Calculated properties

1. α-cristobalite SiO2(101) with 4.9 single silanols per nm², band of the rock of CH2 bonded to C and N (mixed with the rock of CH3 bonded to C; the 2nd highest in wavenumber of 3 such; one mode per cell) at the reacting site after the step O-H* + Hf(NEt2)4 → O-Hf(NEt2)3* + HNEt2, 1.6 nm² cell: r2SCAN+rVV10 (remark: such values missed their lab check in r2SCAN+rVV10; the product may have lower forms) harmonic wavenumber 1148 cm-1
2. hydroxylated monoclinic HfO2(-111) slab carrying 2.3 bridging and 2.3 terminal OH groups per square nanometer, band of the symmetric In-C stretch of CH3 bonded to In (one mode per cell) at the reacting site after the step O-H* + InMe3 → O-InMe2* + CH4, 1.3 nm² supercell: rev-vdW-DF2 (remark: such values missed their lab check in r2SCAN+rVV10; the product may have lower forms) harmonic wavenumber 453 cm-1
3. Mo(110) (clean), band of the rock of CH3 bonded to Si (mixed with the rock of CH3 bonded to Mo and Si; the lower in wavenumber of 2 such; one mode per cell) at the reacting site before the step Cl* + SiMe3* → SiMe3Cl (earlier: SiMe3Cl dissociates at its bond to Cl), 1.1 nm² supercell: GGA-PBEsol (remark: such values missed their lab check in r2SCAN+rVV10) harmonic wavenumber 695 cm-1
4. β-Si3N4(0001) with 6.0 NH2 and 6.0 NH per nm², band of the skeletal bend at C bonded to O and Ru (mixed with the skeletal bend at Ru bonded to six C and N; 2 modes per cell) at the reacting site after the step Ru(dmbd)(CO)3 → Ru(dmbd)(CO)2* + CO (dmbd = 2,3-dimethylbutadiene), 1.5 nm² cell: rev-vdW-DF2 (remark: such values missed their lab check in r2SCAN+rVV10; the product may have lower forms; less sure, as it couples to atoms that were held) harmonic wavenumber (intensity-weighted mean) 462 cm-1